Simulation summary

r²SCAN gives a randomly mixed alloy of Ag0.25Li0.75TaO3 in R3c an atomic volume of 11.1 Å³/atom.
r²SCAN predicts that rhombohedral Li4BaZn3F12 in R32 has an atomic volume of 12.9 Å³/atom.
r²SCAN+U predicts that the (011) orthorhombic ScMoO4 surface in Pbcn (O-terminated, with O and 2 O beneath, from the bulk band edges) has a CBM depth below vacuum of 4.70 eV.
r²SCAN predicts that Ba2YbReO6 in Fm-3m has an E_form of -2.85 eV/atom.
r²SCAN gives the (100) cubic Sr6GeO8 surface in Fm-3m (O-terminated, with Sr4O2 beneath and, on the other side, Sr2GeO4-terminated, with O beneath) a surface energy averaged over both terminations of 0.45 J/m², an energy of occupied surface states above the valence band maximum of 0.36 eV and an isotropic part of the mean tensile surface stress of 1.1 N/m.
r²SCAN+rVV10 gives the (010) orthorhombic ScAlTe3 surface in Ama2 (Te-terminated, with Te and Al beneath, from the bulk band edges) a VBM depth below vacuum of 5.38 eV.
r²SCAN predicts that the Y_Hf–W_Hf pair in monoclinic HfZrO4 (hafnium zirconate) in Pc (alloy with ordered site occupancy) (remark: some electrons of W_Hf–Y_Hf(-4) may be the host's own) has a (2-/4-) defect level above the top of the valence band of 4.19 eV.
r²SCAN+rVV10 predicts that the (210) cubic Ba4TiP4 surface in P-43n (terminated by P (out of Ba5P2), with Ba, P, Ba2P (out of Ba5P), Ti, 4 Ba (out of Ba5P) and P beneath, from the bulk band edges) has a CBM depth below vacuum of 2.08 eV.
r²SCAN+rVV10 predicts that the (010) triclinic C11H10Cl2CuIN2S2 surface in P-1 (H-terminated, with S, C and CHS beneath) has a change in distance of the outermost H atoms from the slab midplane on relaxation of -0.09 Å.
r²SCAN predicts that the (100) tetragonal Nb3Si surface in I-4 (Nb-terminated, with Si beneath) has a surface energy of 2.54 J/m².
r²SCAN with HSE06 band edges gives the point defect F_O in alpha-aluminum(III) oxide in R-3c (at the chemical potential limit most favorable to the defect) (remark: further charges may be stable) a ΔH_f (E_F = E_VBM + E_g/2) of 0.15 eV.
r²SCAN gives the (110) cubic AgGaCr4S8 surface in F-43m (terminated by S (out of CrS), with Cr (out of CrS), S, AgGaCr2S4, S and CrS beneath) an energy of occupied surface states above the valence band maximum of 0.19 eV, an empty surface state depth below E_C of 0.28 eV and a half the trace of the surface stress tensor (tensile positive) of 0.3 N/m.